With optB88-vdW, we obtain for ZnZr2N (No. 63) a DOS near EF (about ±0.2 eV) of 0.507 states/eV per atom.
Calculations on V2HfSiC4 (No. 156) (lattice parameters set to HfCr2SiC4 values) with hybrid DFT (HSE06) yield a DOS near EF (about ±0.2 eV) of 0.317 states/eV per atom.
With r2SCAN+SOC, we obtain for CdZrMg (No. 129) a DOS near EF (about ±0.2 eV) of 0.552 states/eV per atom.
Calculations on Mg5Hf (No. 65) with DFT (LDA) yield a DOS near EF (about ±0.2 eV) of 0.666 states/eV per atom.
With AM05, we obtain for Sn2Cu2Ni (No. 187) (lattice parameters set to PdCu2Sn2 values) a DOS near EF (about ±0.2 eV) of 0.325 states/eV per atom.
Calculations on Al4Y5La (No. 123) with hybrid DFT (HSE06) yield a DOS near EF (about ±0.2 eV) of 0.492 states/eV per atom.
With hybrid DFT (HSE06), we obtain for GaCuPdBa (No. 160) ((0001)-plane biaxial strain: +3%) a DOS near EF (about ±0.2 eV) of 0.479 states/eV per atom, an average electron speed at the Fermi level of 6.150 10⁵ m/s, an E(ε) − E(0) of 20.31 meV/atom and a mean biaxial stress (tension positive) of 4.344 GPa.
Calculations on Cd4Mo (No. 229) with hybrid DFT (HSE06) yield a DOS near EF (about ±0.2 eV) of 0.281 states/eV per atom, a spin polarization near the Fermi level of -91.11 %, a G_Hill of 19.34 GPa, a Young's modulus E in the Hill approximation of 50.12 GPa, an elastic constant C11 of 51.99 GPa and an elastic constant C12 of 35.41 GPa.